{"compound": "hydroxylated m-ZrO2(-111) at a bridging OH coverage of 4.5 nm⁻²", "system": "surface O atom (bonded to H and Zr, and to Hf of the adsorbate; 0.9 Å above the adsorbate-free surface's top heavy atom) beside intact adsorbed Hf(OMe)4, adsorption density 0.75 nm⁻²", "method": "r2SCAN on r2SCAN+rVV10 geometries", "remark": "a bond of the surface opens", "atoms-in-molecules (AIM) charge on O in the ground state [e]": -1.33, "final-state Bader charge of O, including the core-hole charge [e]": -0.82}
{"compound": "amorphous In-Ga-Zn oxide (In:Ga:Zn = 2:3:1)", "system": "Ga atom (bonded to 4 O; 2.75 Å from the defect) at an O vacancy with one H 5.5 Å away (charge +1; as H on metal; the missing O was bonded to 1 In and 2 Ga; the metals nearest to the vacant site are Ga at 1.8 Å, Ga at 2.1 Å, In at 2.3 Å, Ga at 2.8 Å and Ga at 3.3 Å)", "method": "HSE06 on r2SCAN geometries", "remark": "such values missed their lab check; a learned potential made the glass; the sign means little, as η is near 1", "⁷¹Ga quadrupole coupling constant (C_Q) [MHz]": -17.5}
{"compound": "OH/H-terminated Ge(100)-(2×1) (one of each per dimer, all OH on the same side of the dimer row)", "system": "band of the rock of CH3 bonded to Si (mixed with the antisymmetric Si-C stretch of CH3 bonded to Si; the 3rd highest in wavenumber of 3 such; 2 modes per cell) at the reacting site after the step O-H* + SiMe3(NMe2) → O-SiMe3* + HNMe2, simulation cell of 1.3 nm²", "method": "PBEsol", "remark": "not checked against measurements; the product may have lower forms", "infrared intensity I⊥ (per cell, field perpendicular to the surface plane) [km/mol]": 6.5}
{"compound": "N_i point defect near the interface of a-Al2O3 on a-InGa3Zn2O8", "system": "0.7 Å into the amorphous InGa3Zn2O8 from interface 2, bonded to 1 In + 2 O at charge +3, bonded to 1 Ga + 1 O + 2 Zn at charge -1", "method": "HSE06", "remark": "one site in one model", "net spin magnetic moment in charge state +2 [μ_B]": 1, "distance from the N atom to its nearest bonded neighbor, O, in the +2 charge state [Å]": 1.145, "intrinsic atomic orbital (IAO) partial charge of N in charge state +2 [e]": 0.14, "peak single-atom spin from Hirshfeld population analysis, on N, in the +2 charge state [μ_B]": 0.47}
{"compound": "reaction Ru(cymene)(tmm)* → Ru(cymene)* + tmm* on Ru(0001) precovered with 7.5 NH per nm²", "system": "1.59 nm² cell, cymene: p-cymene, tmm: trimethylenemethane", "method": "r2SCAN+rVV10//rev-vdW-DF2", "remark": "the same calculation in rev-vdW-DF2 missed its lab check on clean surfaces' barriers; the layer has a lower arrangement that the search missed; the layer rearranges into a lower form than its reference; the clean surface's value is doubtful; only an estimate, as no saddle converged; it binds differently on the clean surface", "ΔΔE_TS (covered − clean, each vs. gas phase) [eV]": 2.25}
{"compound": "initially unpassivated iridium (100) surface with nitrogen adsorbed to an areal density of 10.2 atoms/nm²", "system": "cell area 1.18 nm²", "method": "r2SCAN+rVV10", "remark": "a rebuilt layer, which a real surface needn't reach", "mean Bader charge of added N bonded to 3 Ir [e]": -0.78, "d(N-Ir), mean for added N bonded to 3 Ir [Å]": 1.946}
{"compound": "Si3N4/Si(001) interface", "system": "N atom (bonded to 1 H at 1.02 Å and 2 Si at 1.70 to 1.73 Å; 0.5 Å from the defect's centre; 0.1 Å into the amorphous Si3N4 from the interface) at an N dangling bond (backed by two Si) with added H (charge +2; 0.1 Å into the amorphous Si3N4 from the interface) in a stack", "method": "r2SCAN ΔSCF on HSE06 geometries", "remark": "atoms' shifts narrowly missed their lab check; one small model of the interface; includes a wider rearrangement of the stack", "change in the same atom's N 1s binding energy on introducing the defect [eV]": 0.67}
{"compound": "amorphous Y2Si2O7", "system": "reaction Si-O + HF → Si-F + H-O of one molecule with one Si-O bond, at one 1.67 Å bond picked as typical, with the attacked Si bonded to 4 O, and the leaving O to 2 Si at an angle of 123° to the bond, before the molecule comes", "method": "r2SCAN+rVV10", "remark": "a learned potential made the glass", "Bader effective charge of the Si being attacked [e]": 3.22, "AIM charge on the departing oxygen atom [e]": -1.66}
{"compound": "MFM capacitor at V = 0 (film: Pca21 ZrO2 (111), both electrodes: Ru (0001))", "system": "6 cation planes thick, hcp Ru strained to fit the film, abrupt single-domain model, polarization counted from cubic fluorite, with 1/2 F added for each outermost cation at its top interface, polarized toward the top interface", "method": "r2SCAN+rVV10", "remark": "the same calculation in HSE06 missed its lab check; rough, as the potential in the film isn't linear; the film became distorted at an interface", "Schottky barrier for electrons ΦBn (P away from the contact) [eV]": 1.75, "electron Schottky barrier height with polarization pointing toward the interface [eV]": 1.96, "p-type SBH (polarization away from the interface) [eV]": 2.72, "EF − EV at the interface that the polarisation points towards [eV]": 2.51}
{"compound": "amorphous In-Ga-Zn oxide (In:Ga:Zn = 3:2:1)", "system": "O atom (bonded to 4 In; 3.89 Å from the defect) at interstitial H (charge -1; as H on metal; nearest metals In at 1.8 Å, In at 1.9 Å, In at 2.7 Å, In at 3.0 Å and Zn at 3.2 Å)", "method": "LAK on r2SCAN geometries", "remark": "such values missed their lab check; a learned potential made the glass; usually not the lowest form at this charge", "C_Q(¹⁷O) [MHz]": 1.87}
{"compound": "3C-SiC", "system": "V_C, total spin moment of 1 μB in the +1 charge state and 0 μB in the 0 charge state", "method": "r²SCAN", "ΔQ (+1/0) [amu^½ Å]": 1.87, "largest atomic displacement between the +1 and 0 charge states [Å]": 0.15}
{"compound": "isolated Co adatom on Cu(111) with 25% Ni in the top layer", "method": "PBEsol", "remark": "not checked against measurements; the added element's arrangement is assumed", "hopping barrier along the easiest diffusion direction [eV]": 0.412}
{"compound": "InGaZnO4", "space_group": "P2/m, No. 10", "system": "F_i-Hf_In associate, ordered-cation cell, In site, coordination number 6 (O), d_avg = 2.19 Å, M = 1 μB (q = +1), M = 0 μB (q = 0), metastable at q = +1", "method": "HISS", "remark": "one vibration describes it poorly; such values missed their lab check", "Huang–Rhys S of the final charge state +1 after a vertical transition at the geometry of charge state 0": 62, "energy of the effective phonon mode at charge +1, 1D configuration coordinate for the +1/0 transition [meV]": 18, "Huang–Rhys S of the final charge state 0 after a vertical transition at the geometry of charge state +1": 80, "energy of the effective phonon mode at charge 0, 1D configuration coordinate for the +1/0 transition [meV]": 29, "free-to-bound emission linewidth at 0 K (electron capture in charge state +1) [eV]": 0.44}
{"compound": "a-GaZnO (Ga:Zn = 1:1)", "system": "Ga atom (bonded to 4 O at 1.82 to 1.86 Å), pristine, quenched model 4", "method": "r2SCAN with semicore states", "remark": "such values missed their lab check; a learned potential made the glass; the sign means little, as η is near 1", "⁷¹Ga quadrupole coupling constant (C_Q) [MHz]": 11.3}
{"compound": "initially unpassivated niobium (110) surface with bromine adsorbed to an areal density of 1.1 atoms/nm²", "system": "removal of one surface atom as Nb(g), cell area 0.92 nm²", "method": "rev-vdW-DF2//r2SCAN+rVV10", "remark": "not checked against measurements; an upper bound", "energy of removal at the most favourable site found, using surface ligands where any are needed [eV]": 8.54}
{"compound": "(-111) HfF4", "system": "ligand transfer F* + Si(CH3)4 → CH3* + SiF(CH3)3, which hands CH3 to a top Hf atom (originally bonded to 6 F), cell area 1.78 nm²", "method": "rev-vdW-DF2//r2SCAN+rVV10", "remark": "r2SCAN+rVV10 missed its lab check on barriers", "ΔE‡ relative to the adsorbed state [eV]": 1.41, "apparent activation barrier relative to the separated reactants [eV]": 1.12, "reverse reaction barrier with the products still adsorbed [eV]": 0.78, "highest overall barrier between any state and a later state, with the desorption step counted [eV]": 1.41}
{"compound": "α-quartz SiO2(0001) with a surface F density of 9.7 nm⁻²", "system": "etch step (*O)SiF3 + CH3F(g) → *OCH3 + SiF4(g) (CH3F breaking the last Si-O back bond; once the site has reacted with 1 HF), in-plane cell area of 1.44 nm²", "method": "RPBE//r2SCAN+rVV10", "remark": "not checked against measurements; other bonds change too", "ΣE(isolated products) − ΣE(isolated reactants) [eV]": -0.49, "ΔE_rxn from isolated reactants to adsorbed products (before desorption) [eV]": 0.13, "desorption energy of the gas-phase product [eV]": -0.61}
{"compound": "InAlP2 in space group P-4m2 doped to 3.4×10²⁰ cm⁻³ with Se on the P sublattice (1.56% of sites)", "system": "ordered alloy supercell, periodic charge-neutral doping, pristine r2SCAN lattice constants, SOC not included", "method": "LAK on r2SCAN geometries", "remark": "not checked against measurements", "EV(doped) − EV(undoped) with the host cores aligned [eV]": -0.023, "unfolded spectral weight of the valence band maximum [%]": 98, "percentage contribution of selenium to the valence band maximum (VBM) [%]": 0.5, "doping-induced conduction band edge shift (aligned at the host cores) [eV]": -0.036, "spectral weight PKm(k) of the conduction band edge state [%]": 93, "proportion of the CBM wavefunction residing on Se [%]": 2.2}
{"compound": "amorphous Ga2O3 (a-Ga2O3)", "system": "O atom (neighbours Ga at 1.83 Å (which has 5 O), Ga at 1.83 Å (4 O), Ga at 1.93 Å (4 O); 2.93 Å from the defect) at an O vacancy holding one H (charge 0; as H on metal; the missing O was bonded to 3 Ga; nearest metals Ga at 1.6 Å, Ga at 1.8 Å, Ga at 2.3 Å, Ga at 3.3 Å and Ga at 3.7 Å)", "method": "r²SCAN", "remark": "a learned potential made the glass; this form is never the stable one in HSE06", "atomic s spin population ρs in the PAW sphere [electrons]": 0.011, "p-projected spin density integrated over the atomic PAW sphere [electrons]": 0.040}
{"compound": "parallel bilayer of GaSe-type AlSe in AbbA BccB stacking", "system": "stacking order: bottom → top, anions: uppercase", "method": "HSE06 on r2SCAN+rVV10 geometries", "remark": "not checked against measurements", "VBM energy at 0.21 of the way from Γ to K, with the vacuum level above the slab set to zero [eV]": -6.095, "VBM weight on layer 1 from the bottom [%]": 50, "VBM weight on layer 2 from the bottom [%]": 50, "CBM at M vs. vacuum (top surface) [eV]": -3.768, "fraction of the CBM state localized on layer 1 from the bottom [%]": 45, "fraction of the CBM state localized on layer 2 from the bottom [%]": 55}
{"compound": "the reaction C2H2* → 2 CH* on Si-terminated Mo3Si(110) precovered with 11.8 N per nm²", "system": "1.35 nm² cell", "method": "optB88-vdW//rev-vdW-DF2", "remark": "the same calculation in rev-vdW-DF2 missed its lab check on clean surfaces' barriers; the layer has a lower arrangement that the search missed; the surface itself rearranges; the layer rearranges into a lower form than its reference; may include a further rebuilding of the surface; any barrier to entering the layer is left out", "transition-state energy referenced to the vapour-phase reactant [eV]": -0.89}
{"compound": "HfO2 on GaN(0001)", "system": "N atom (bonded to 4 Ga at 1.88 to 2.04 Å; 1.9 Å from the defect's centre; 1.5 Å into the GaN from the interface at the Ga face (0001) of GaN) at a Ga dangling bond (backed by three N) (charge +1; 1.2 Å into the GaN from the interface at the Ga face (0001) of GaN) in a stack", "method": "HSE06", "remark": "one small model of the interface", "ground-state IAO charge of N [e]": -0.86}
{"compound": "hydroxylated α-Al2O3(0001), with 15.3 bridging OH per nm²", "system": "O atom (in Cl2OV; bonded to V; accepting an H bond from O) of the adsorbed product of the step O-H* + VOCl3 → O-VOCl2* + HCl, coverage 0.73 per nm²", "method": "r2SCAN+rVV10", "remark": "the product may have lower forms", "bond length d(O-V) [Å]": 1.58, "H···A distance as acceptor A in O–H···A [Å]": 2.04, "vertical position with respect to the top non-H surface atom prior to adsorption [Å]": 2.2}
{"compound": "gaseous AlMe(OMe)", "system": "name: methoxo(methyl)aluminium", "method": "binary-encounter-Bethe (BEB) theory on G0W0 levels//ωB97X-D3(BJ)", "remark": "not checked against measurements", "Maxwell-averaged electron ionisation rate coefficient ⟨σv⟩ at Te = 2 eV [m³/s]": 5.6e-16, "Maxwell-averaged electron ionisation rate coefficient ⟨σv⟩ at Te = 3 eV [m³/s]": 3.4e-15, "Maxwell-averaged electron ionisation rate coefficient ⟨σv⟩ at Te = 5 eV [m³/s]": 1.9e-14, "Maxwell-averaged electron ionisation rate coefficient ⟨σv⟩ at Te = 10 eV [m³/s]": 8.7e-14}
{"compound": "otherwise clean Si0.5Ge0.5(001)-2×1 with its in-plane lattice constant fixed to that of Si (strain −2.0%)", "system": "reaction SH* → S* + H* (decomposition of an adsorbed fragment; the group's H moves to a surface Si atom that is two bonds from its site) at the two atoms of one dimer (Si-SH and Si-H), surface supercell of 2.36 nm²", "method": "r2SCAN+rVV10", "remark": "one random arrangement of the alloy; the reference surface relaxed to a lower form", "R(H-Si) in the transition-state geometry, new bond [Å]": 1.65, "transition-state interatomic distance of the S–H bond broken in the reaction [Å]": 1.92, "minimum possible magnitude of the imaginary frequency at the saddle point [cm^-1]": 689}
{"compound": "ordered Hf0.5Zr0.5O2", "space_group": "Pc, No. 7", "system": "V_O-Y_Hf associate, polar orthorhombic phase, Hf and Zr in alternate (001) planes, charge 0, spin 1/2, on the O site with 2 Hf and 1 Zr at a mean 2.11 Å, about C1 symmetry, nucleus: Zr with 7 O at 2.04 to 2.28 Å, 3.54 Å from the atom with the most spin", "method": "HSE06", "remark": "the isotropic part is numerically unsure by about 3 MHz; the isotropic part lacks core polarization", "⁹¹Zr isotropic hyperfine coupling constant [MHz]": -12.9}
{"compound": "rutile SnO2(110) hydroxylated to 4.7 terminal OH and 4.7 bridging OH per nm²", "system": "O atom (in CHO2; bonded to C, and to Sn of the surface) of the adsorbed product of the step OH* + HCOOH → O2CH* + H2O, adsorption density 0.78 nm⁻²", "method": "HSE06 ΔSCF on r2SCAN+rVV10 geometries", "remark": "its lab check passed, but had no case like this; the product may have lower forms", "BE(O 1s) relative to E_vac of the surface prior to adsorption (single-line experimental calibration) [eV]": 537.41, "XPS chemical shift of O 1s from the substrate component [eV]": 1.38}
{"compound": "a-InZnO (In:Zn = 1:5)", "system": "In atom (bonded to 6 O at 2.08 to 2.52 Å), pristine, quenched model 5", "method": "LAK on r2SCAN geometries", "remark": "such values missed their lab check, which had only other elements; a learned potential made the glass", "nuclear quadrupole interaction constant C_Q(¹¹⁵In) [MHz]": -182}
{"compound": "HfO2(001) (monoclinic, fluorinated, bridging F: 7.6 nm⁻²)", "system": "Cl atom (in Cl3Si; bonded to Si, and to Hf of the surface) of reacted SiCl4 (split into Cl3Si (on Hf and O) and Cl (on Hf)), adsorption density 0.95 nm⁻²", "method": "r2SCAN ΔSCF on r2SCAN+rVV10 geometries", "remark": "its lab check passed, but had no case like this; one of several forms of this termination; the surface is metastable, as it has a lower form; other products may be lower", "BE(Cl 2p3/2) relative to E_vac of the surface prior to adsorption (single-line experimental calibration) [eV]": 205.82}
{"compound": "Al", "space_group": "Fm-3m, No. 225", "system": "Pd randomly substituted for Al, mean over directions with stationary atoms, 12.0 defects for every 100 sites of the host lattice", "method": "r2SCAN + Kubo-Greenwood on PBEsol geometries", "ρ0 [micro-ohm cm]": 27.2, "specific residual resistivity of the defects ρ0/c [μΩ cm per % of sites]": 2.3}
{"compound": "bare In0.5Ga0.5As(110)", "system": "O atom (bonded to H and C, and to Ga of the surface) of intact adsorbed MeOH, coverage 0.69 per nm²", "method": "r2SCAN ΔSCF on r2SCAN+rVV10 geometries", "remark": "not checked against measurements; the alloy is an ordered stand-in", "O 1s CLS (ref. O bonded to H and C in MeOH gas) [eV]": -0.75, "initial-state part of the O 1s shift (relative to O bonded to H and C in gaseous MeOH) [eV]": 2.20, "final-state (screening) part of the O 1s shift (relative to O bonded to H and C in gaseous MeOH) [eV]": -2.95}
{"compound": "a-GaZnO (Ga:Zn = 5:1)", "system": "Ga atom (bonded to 4 O at 1.82 to 1.86 Å) (the 2nd highest in coupling of 3 such), pristine, quenched model 3", "method": "LAK on r2SCAN geometries", "remark": "such values missed their lab check; a learned potential made the glass; the sign means little, as η is near 1", "⁷¹Ga quadrupole coupling constant (C_Q) [MHz]": 14.5}